The reaction Al(CF3COO)* + 2 F* → Al vacancy + AlF2(CF3COO)(g) at a top Al atom (originally bonded to 3 O and 3 F) on fluorinated α-Al2O3(0001), with 15.3 F per nm² (1.37 nm² cell) was studied in HSE06-D3(BJ)//r2SCAN+rVV10 (remark: not checked against measurements), where its ΔE$_{des}$ of the etch product equals 3.57 eV.

The reaction Hf(CH3)2* + 2 F* → Hf vacancy + HfF2(CH3)2(g) at a top Hf atom (originally bonded to 5 F and 1 O) on amorphous HfO$_2$ surface with an F coverage of 6.7 nm⁻² (1.19 nm² supercell) was studied in r2SCAN+rVV10 (remark: not checked against measurements; a state may be metastable; one patch of a glass that a learned potential made; the surface is metastable, as it has a lower form), where its ΔE$_{des}$ of the etch product equals 3.91 eV.

Within rev-vdW-DF2//r2SCAN+rVV10, the reaction AlI* + 2 F* → Al vacancy + AlF2I(g) at a top Al atom (originally bonded to 5 F) on a-AlF$_3$ (1.39 nm² supercell) (remark: not checked against measurements; one site of one small amorphous model) is found to have a ΔE$_{des}$ of the etch product of 3.53 eV.